Calculated properties

Task: estimate the r²SCAN result for an In atom (bonded to 5 O and 1 H; to 5 O without the defect; 2.14 Å from the defect) at interstitial H (charge -1; as H on metal; nearest metals Ga at 1.6 Å, In at 2.1 Å, Ga at 2.9 Å, Ga at 3.3 Å and Ga at 3.7 Å) in amorphous multicomponent oxide with In, Ga and Zn cations in a mole ratio of 2:1:1 (remark: such values missed their lab check, which had only other elements; a learned potential made the glass; usually not the lowest form at this charge; includes a lasting rearrangement of the glass).
Answer: QCC C_Q for In-115 -187 MHz and electric field gradient asymmetry parameter 0.77

Task: estimate the r²SCAN+rVV10 result for diethylzinc on clean Mo(110) (associative (non-dissociative) adsorption at 0.89 nm⁻²) (remark: at best metastable, as a reacted form is lower in r2SCAN+rVV10).
Answer: Bader charge on the adsorbate (net, positive for electron loss) -0.44 e and change in surface work function due to the adsorbate -0.53 eV

Q: What does RPBE on rescaled rev-vdW-DF2 geometries give for the Sb_Si defect in the topmost plane of the Si-terminated (011) surface of PtSi (cell edges b₀ < a₀ < c₀) (remark: the same calculation in rev-vdW-DF2 missed its lab check on pure metals)?
A: The substitution energy of Sb for Si (Sb referenced to gas-phase SbH₃ minus 3/2 H₂, Si to solid Si) is -1.56 eV and the segregation energy E_seg with respect to the same type of site at a depth of 5.1 Å (negative if this site is favoured) is -2.09 eV.

Task: estimate the r²SCAN ΔSCF on HSE06 geometries result for a Si atom (bonded to 3 O at 1.61 to 1.65 Å and 1 Si at 2.49 Å; 1.2 Å from the defect's centre; 5.6 Å into the amorphous SiO2 from the interface) at an O vacancy (charge 0; 5.2 Å into the amorphous SiO2 from the interface) in a stack of SiO₂/Si(001) stack (structure 2) (remark: atoms' shifts narrowly missed their lab check; one small model of the interface; the frozen core made Si's shifts 12% too large in test molecules; includes this model's interface dipole).
Answer: Si 2p binding energy minus its mean over interior atoms of the silicon without the defect 3.68 eV

Task: estimate the optB88-vdW//rev-vdW-DF2 result for the reaction Ti(N(CH3)2)2Cl2* + H* → Ti(N(CH3)2)Cl2* + HN(CH3)2* on N/Ti-terminated TiN(100) (remark: this method puts whole depositions too far uphill).
Answer: reaction energy with each species adsorbed separately 0.57 eV

Task: estimate the PBE0-D3(BJ)//ωB97X-D3(BJ) result for gas-phase negative ion formation via e⁻ + SiFCl₃ → SiCl₃ + F⁻ (remark: not checked against measurements).
Answer: 0 K thermochemical threshold energy 3.11 eV

Q: What does r²SCAN+rVV10//rev-vdW-DF2 give for the elementary step SiHCl₂* + * → SiCl₂* + H* on NiSi₂(111) with Si termination (remark: the same calculation in rev-vdW-DF2 missed its lab check)?
A: The ETS − EIS, with the adsorbed reactant as initial state is 0.97 eV.

Q: What does rev-vdW-DF2 on r²SCAN+rVV10 geometries give for one triplet O2 molecule in porous OSG low-k dielectric (SiCOH) with Si:CH3 = 3:2 (represented by Si₂₇C₁₈O₄₅H₅₄) (bottleneck of one cell, d(center–nearest atom) = 2.66 Å in the unperturbed host, guest–host d_min = 2.69 Å for O···H) (remark: not checked against measurements; the glass is a bond-switching model; the search can miss sites where the gas takes an electron or reacts; the top is approximate, as no saddle converged)?
A: The overall permeation barrier along the optimal minimum-energy path (MEP) through the glass, referenced to the isolated gas species is -0.11 eV and the diffusion barrier (highest point on the lowest-barrier path through the glass, relative to the lowest-energy site) is 0.08 eV.

Task: estimate the r²SCAN result for interstitial H in a non-crystalline In-Sn-Zn mixed oxide (In:Sn:Zn = 3:1:2 by moles of metal) (charge -1, H coordinated by Zn at 1.62 Å and In at 1.84 Å, nearest-neighbour O of H at 2.40 Å) (remark: a learned potential made the glass; this method's wavenumbers just missed their lab check).
Answer: frequency of the highest harmonic H mode 1794 cm⁻¹ and Bader charge of the hydrogen atom -0.41 e

Q: What does r²SCAN on HSE06 geometries give for substitutional tungsten on the silicon site in 4H-SiC (4H polytype, charge -1, spin 3/2, on the hexagonal site of Si, about C3v symmetry, nucleus: C with 4 Si at 1.88 to 1.90 Å, 3.6 Å from the atom with the most spin, mean of 3 alike)?
A: The spin-up minus spin-down electron count in the atom's Voronoi cell is 0.006 electrons.

Q: What does RPBE + transition-state theory with r²SCAN vibrations give for Ni3Si (space group Pm-3m) (stoichiometric crystal) (remark: the same calculation in r2SCAN missed its lab check on diffusion in compounds; uses lower magnetic states in which it wasn't relaxed)?
A: The Arrhenius activation energy of the mass-transport diffusion coefficient of complete formula units (not a tracer coefficient) at 300 °C is 3.19 eV, the log10 D of whole formula units (D in cm²/s, net transport, not tracer) at 100 °C is -42.1, the log10 D of whole formula units (D in cm²/s, net transport, not tracer) at 300 °C is -27.0 and the log10 D of whole formula units (D in cm²/s, net transport, not tracer) at 400 °C is -22.8.

Task: estimate the ωB97M-V//ωB97X-D3(BJ) result for gaseous AlH2(NHMe2) (name: (dimethylamine)dihydridoaluminium) (remark: not checked against measurements).
Answer: adiabatic EA 0.41 eV

Task: estimate the PBE0-D3(BJ)/SMD//B3LYP-D4 result for H₂O₂ + Sc(OH)₂(NHSc(OH)₂(H₂O))(H₂O) → Sc(OH)₂(OOH)(H₂O) + Sc(OH)₂(NH₂)(H₂O) in aqueous solution (solutes in molecular (undissociated) form, 1 M in pure water, implicit solvation only) (remark: checked against only a few measurements).
Answer: reaction free energy at 25 °C -52.5 kJ mol⁻¹

Task: estimate the ωB97M-V//ωB97X-D3(BJ) result for the gas-phase dissociation SiMe(OMe) → Si(OMe) + CH3 (remark: not checked against measurements).
Answer: ΔE_diss(0 K) 3.23 eV

Q: What does PBEsol on r²SCAN geometries give for iron on an aluminum site at an I1-type (0001) stacking fault in AlN (space group P6₃mc) (charge state 0) (remark: not checked against measurements)?
A: The E_seg at the site nearest the fault plane, negative for binding is -0.048 eV and the segregation energy at the lowest-energy site near the fault (negative = bound) is -0.081 eV.

Task: estimate the ωB97M-V//ωB97X-D3(BJ) result for gaseous RuCl(CO)4 (name: tetracarbonylchlororuthenium).
Answer: ground state multiplicity M 2